Simulation summary

Crystal	System	Method	Remark	Result
Si-doped monoclinic HfO2 (P21/c) with 6.25% of cation sites substituted	film constrained in plane to the (111) net of the polar phase, biaxially strained by -3%, own lowest-energy orientation, alloy modeled by one Hf30Si2O64 SQS	DFT (LDA)	not checked against measurements; the monoclinic phase is strongly distorted	calculated energy band gap (counting any defect levels) 4.36 eV
single Hf atom on S-deficient freestanding monolayer 1T-PtS2, one S atom removed from the top surface	at the global energy minimum	r2SCAN+rVV10	a lower state that displaces an atom of the sheet isn't counted; a site away from the opening is lower	height above the mid-plane of the sheet 0.26 Å; net atomic charge of Hf from Bader analysis 2.09 e; Hirshfeld atomic spin moment, Hf 0.00 μB; total spin moment M_tot 0 μB; shortest Hf-Pt distance 2.43 Å; shortest Hf-S distance 2.52 Å